Calculated properties

Crystal; Case; Method; Remark; Segregation energy E_seg, referenced to the lowest-energy site in bulk Ru (negative means segregation is favorable) [eV]
interstitial O at the asymmetric 86° grain boundary (8 -9 1 5)/(4 -3 -1 -15) in hcp Ru; site ranked 3 of 143 from the most stable by a learned potential, 0.97 solute atoms per nm²; r²SCAN; not checked against measurements; -2.10